DFT results

According to G₀W₀@r2SCAN (with r2SCAN's spin-orbit coupling added), zinc-blende GeSi (space group F-43m) has a calculated minimum direct band gap (G0W0+SOC) of 2.56 eV and a calculated offset of the smallest direct gap above the band gap in G0W0 with SOC of 1.36 eV.

At the G₀W₀@r2SCAN (with r2SCAN's spin-orbit coupling added) level, RaIn<sub>2</sub>P<sub>2</sub> (space group No. 194) shows a calculated minimum direct band gap (G0W0+SOC) of 0.53 eV and a calculated offset of the smallest direct gap above the band gap in G0W0 with SOC of 0.00 eV.

At the G₀W₀@r2SCAN (with r2SCAN's spin-orbit coupling added) level, chalcopyrite ZnSiAs<sub>2</sub> shows a calculated minimum direct band gap (G0W0+SOC) of 1.85 eV and a calculated offset of the smallest direct gap above the band gap in G0W0 with SOC of 0.00 eV.

At the G₀W₀@r2SCAN (with r2SCAN's spin-orbit coupling added) level, BeGeN<sub>2</sub> (space group No. 33) shows a calculated minimum direct band gap (G0W0+SOC) of 5.53 eV and a calculated offset of the smallest direct gap above the band gap in G0W0 with SOC of 0.00 eV.

At the G₀W₀@r2SCAN (with r2SCAN's spin-orbit coupling added) level, KZnSb (space group P63/mmc) shows a calculated minimum direct band gap (G0W0+SOC) of 1.29 eV and a calculated offset of the smallest direct gap above the band gap in G0W0 with SOC of 0.00 eV.

At the G₀W₀@r2SCAN (with r2SCAN's spin-orbit coupling added) level, Zr<sub>2</sub>N<sub>2</sub>Se (space group No. 194) shows a calculated minimum direct band gap (G0W0+SOC) of 2.40 eV and a calculated offset of the smallest direct gap above the band gap in G0W0 with SOC of 1.22 eV.

According to G₀W₀@r2SCAN (with r2SCAN's spin-orbit coupling added), Pb<sub>2</sub>SeS (space group No. 166) has a calculated minimum direct band gap (G0W0+SOC) of 0.32 eV and a calculated offset of the smallest direct gap above the band gap in G0W0 with SOC of 0.00 eV.

At the G₀W₀@r2SCAN (with r2SCAN's spin-orbit coupling added) level, CsScO<sub>2</sub> (space group No. 227) shows a calculated minimum direct band gap (G0W0+SOC) of 5.23 eV and a calculated offset of the smallest direct gap above the band gap in G0W0 with SOC of 0.00 eV.